- tetragonal TiNi6Zn (P4/mmm): DFT-r2SCAN volume 11 Å³ per atom